InGaZnO₄ with an amorphous structure, Zn atom (bonded to 4 O; 3.68 Å from the defect) at interstitial H (charge -1; as H on metal; nearest metals Zn at 1.7 Å, Zn at 1.7 Å, Zn at 2.6 Å, Zn at 2.8 Å and Zn at 3.3 Å) | LAK on r2SCAN geometries (remark: such values missed their lab check; a learned potential made the glass; usually not the lowest form at this charge; includes a lasting rearrangement of the glass) | QCC C_Q for Zn-67: -20.1 MHz